{"formula": "SiP", "case": "sheet", "xc": "PBE+D3(BJ)", "electron affinity [eV]": 3.94}